DFT results

r²SCAN predicts that a Ga dangling bond (backed by three N) with added H near the interface of Si3N4 on the polar faces of Al0.25Ga0.75N (0.6 Å into the Al0.25Ga0.75N from interface 1, the metal face, (0001), of Al0.25Ga0.75N against Si3N4) (remark: one site in one model; the defect moves or rebonds away from this site; a lower structure may be missing; not checked against measurements) has a ΔEb (positive if bound) with respect to H_i 5.8 Å deep in the Al₀.₂₅Ga₀.₇₅N, EF = E_CBM(Al₀.₂₅Ga₀.₇₅N) of 1.42 eV.